* Ir₃Si (space group I4/mcm, tetragonal), silicon-site cobalt, 1/8 substitution: r2SCAN lattice constant a 5.236 Å, lattice constant c 8.007 Å, mean distance from the doped site to its 8 nearest neighbours 2.546 Å, change in volume per atom 0.060 %
* HfTi7C2N2 (space group Pmm2): r2SCAN lattice constant a 3.108 Å, lattice constant b 7.031 Å, lattice constant c 7.185 Å
* ScZrRuIr (space group F4̄3m, cubic), scandium-site hafnium, 1/8 substitution: r2SCAN lattice constant a 6.482 Å, mean distance from the doped site to its 8 nearest neighbours 2.792 Å, change in volume per atom 0.140 %
* InGa₂Al₃Sb₆ (space group Cm, monoclinic), gallium-site mercury (site 2 of 2), 1/6 substitution: r2SCAN lattice constant a 14.63 Å, lattice constant b 4.417 Å, lattice constant c 12.47 Å, mean distance from the doped site to its 4 nearest neighbours 2.770 Å, change in volume per atom 0.790 %
* Zr₂Pd₉Ag (space group P4/mmm, tetragonal), palladium-site cobalt (site 3 of 4), 1/18 substitution: PBEsol lattice constant a 3.948 Å, lattice constant c 11.80 Å, mean distance from the doped site to its 12 nearest neighbours 2.757 Å, change in volume per atom -0.917 %
* fluorite-type PtAl₂, platinum-site germanium, 1/16 substitution: r2SCAN lattice constant a 5.912 Å, mean distance from the doped site to its 8 nearest neighbours 2.653 Å, change in volume per atom 0.402 %
* B2 NiMn (space group Pm3̄m, cubic), nickel-site gold, 1/16 substitution: PBEsol lattice constant a 2.889 Å, mean distance from the doped site to its 8 nearest neighbours 2.586 Å, change in volume per atom 2.093 %
* Ac₂O₃ (space group P3̄m1, trigonal), oxygen-site sulfur (6-fold site), 1/27 substitution: HSE06 lattice constant a 4.093 Å, lattice constant c 6.444 Å, mean distance from the doped site to its 6 nearest neighbours 2.946 Å, change in volume per atom 2.748 %
* chalcopyrite ZnSnN2 (space group I-42d), Se substituting for N, 1 in 16: r2SCAN lattice constant a 4.831 Å, lattice constant c 9.692 Å, mean distance from the doped site to its 4 nearest neighbours 2.459 Å, change in volume per atom 4.903 %
* ZnCrAlS4 (space group Imma), Pb substituting for Al, 1 in 4: r2SCAN lattice constant a 7.203 Å, lattice constant b 7.136 Å, lattice constant c 10.13 Å, mean distance from the doped site to its 6 nearest neighbours 2.695 Å, change in volume per atom 3.966 %
* Pd₅SnSe₂ (space group I4/mmm, tetragonal): r2SCAN+D3(BJ) lattice constant a 3.977 Å, lattice constant c 18.05 Å, density 9.411 g/cm³, mean distance to the nearest neighbour 2.574 Å, mean spacing of the layers 9.024 Å
* GeSi₁₁C₂ (space group Cm, monoclinic), carbon-site boron (site 1 of 2), 1/6 substitution: r2SCAN lattice constant a 16.01 Å, lattice constant b 3.601 Å, lattice constant c 8.992 Å, mean distance from the doped site to its 4 nearest neighbours 2.092 Å, change in volume per atom 0.572 %
* Ca₂MgZnBi₄ (space group I4̄m2, tetragonal): r2SCAN lattice constant a 4.499 Å, lattice constant c 22.77 Å
* A15 Ta₃Au, gold-site iron, 1/8 substitution: r2SCAN lattice constant a 5.192 Å, mean distance from the doped site to its 12 nearest neighbours 2.822 Å, change in volume per atom -1.046 %
* Cd₃ZnSSe₃ (space group P3m1, trigonal), selenium-site tellurium (site 2 of 3), 1/12 substitution: r2SCAN lattice constant a 4.211 Å, lattice constant c 13.96 Å, mean distance from the doped site to its 4 nearest neighbours 2.764 Å, change in volume per atom 1.387 %
* BaGa4 (space group I4/mmm), Sr substituting for Ba, 1 in 5: r2SCAN lattice constant a 4.543 Å, lattice constant c 10.72 Å, mean distance from the doped site to its 16 nearest neighbours 3.473 Å, change in volume per atom -1.202 %